First-principles data

r2SCAN+U gives spiroffite (Mn2Te3O8) an electron band mass of 1.50 mₑ.